{"formula": "cesium molybdenum sodium fluoride Cs₂MoNaF₆", "sg": "Fm3̄m, No. 225", "xc": "MACE-MPA-0 (machine-learned potential)", "bulk modulus B0 [GPa]": 38}
{"formula": "Ru-Co compound Ru₂Co", "sg": "P3̄m1, No. 164", "xc": "LAK", "DOS near EF (about ±0.2 eV) [states/eV per atom]": 0.930, "average Fermi velocity [10⁵ m/s]": 4.754, "spin polarisation near the Fermi level [%]": -10.51, "largest on-site spin moment [Bohr magnetons]": 2.102}
{"formula": "Al2AsSb", "sg": "R3m", "xc": "PBEsol", "formation energy from the elements [eV atom⁻¹]": -0.23}
{"formula": "GeSiSn₂", "sg": "Pmm2, No. 25", "case": "(001)-plane biaxial strain: -0.75%", "xc": "PBEsol", "unit-cell parameter a [Å]": 4.198, "unit-cell edge length b [Å]": 4.254, "c-axis length [Å]": 6.127, "calculated density [g cm⁻³]": 5.132, "mean nearest-neighbour distance [Å]": 2.542, "minimum first-shell coordination distance d_min of Si [Å]": 2.475}
{"formula": "magnesium vanadium oxide MgV₂O₄", "sg": "Cmcm, No. 63", "xc": "PBE", "calculated density [g cm⁻³]": 4.688, "mean nearest-neighbour distance [Å]": 2.006, "unit-cell parameter a [Å]": 2.823, "unit-cell edge length b [Å]": 9.638, "c-axis length [Å]": 9.904, "smallest separation between any vanadium atom and another atom [Å]": 1.966, "expt.": "MgV2O4 (spinel, Fd-3m): density = 4.246 g/cm³ (X-ray density)"}
{"formula": "barium potassium sulfide BaK₂S₂", "sg": "P3̄m1, No. 164", "xc": "PET-OMAD-S+D3(BJ) (machine-learned potential)", "remark": "without LO-TO splitting", "highest phonon wavenumber at q = 0 (without LO–TO splitting) [cm^-1]": 207}
{"formula": "zirconium tin selenide Zr₂SnSe₆", "case": "2D sheet", "xc": "LDA", "mean nearest-neighbour distance [Å]": 2.664, "vertical height h between the lowest and highest atoms [Å]": 3.160, "unit-cell parameter a [Å]": 6.466, "⟨d⟩ from the Sn site to its 6 NNs [Å]": 2.696}
{"formula": "titanium zinc lead carbide Ti₄ZnPbC₂", "sg": "P6̄m2, No. 187", "case": "-3% axial strain along [112̄0] at fixed cross-section", "xc": "PBE", "energy relative to the unstrained structure [meV per atom]": 12.18, "uniaxial normal stress (compression negative) [GPa]": -8.889}
{"formula": "cadmium zinc oxide CdZnO₂", "sg": "P3m1, No. 156", "case": "using the MgZnO₂ cell parameters", "xc": "PBEsol", "mean nearest-neighbour distance [Å]": 1.926, "⟨d⟩ from the Cd site to its 4 NNs [Å]": 2.069}
{"formula": "Pb2ZrSnO6", "sg": "P4/mmm", "xc": "r2SCAN", "formation energy from the elements [eV atom⁻¹]": -2.20}
{"formula": "SrPbCrNbO6", "sg": "F-43m", "case": "-2.25% biaxial strain in the (001) plane", "xc": "PBE", "calculated density [g cm⁻³]": 7.248, "mean nearest-neighbour distance [Å]": 2.117, "minimum first-shell coordination distance d_min of Pb [Å]": 2.753, "maximum first-shell Pb–neighbour separation r_max [Å]": 2.809, "(001) out-of-plane strain [%]": 1.672}
{"formula": "tin zinc oxide SnZnO₂", "sg": "P4mm, No. 99", "xc": "PBE+D3(BJ)", "second-order elastic constant C44 [GPa]": -5.14}
{"formula": "B₄N₃P", "sg": "Cm, No. 8", "case": "under +2.4% shear between [010] and [100]", "xc": "r2SCAN", "remark": "doubtful", "electron effective mass m* [mₑ]": 0.43}
{"formula": "molybdenum rhenium sulfide MoReS₄", "sg": "P3̄m1, No. 164", "xc": "LDA", "DOS near EF (about ±0.4 eV) [states/eV per atom]": 0.460}
{"formula": "tungsten titanium oxide WTiO₄", "sg": "Cmmm, No. 65", "case": "+0.75% strain applied along the [001] axis", "xc": "PBE", "D(EF) [states/eV per atom]": 0.651, "energy relative to the unstrained structure [meV per atom]": 0.448, "uniaxial normal stress (compression negative) [GPa]": 1.918}
{"formula": "barium strontium hafnium oxide BaSrHf₂O₆", "sg": "P4/mmm, No. 123", "case": "(100)-plane biaxial strain: +2%", "xc": "PBE", "electron effective mass m* [mₑ]": 0.57}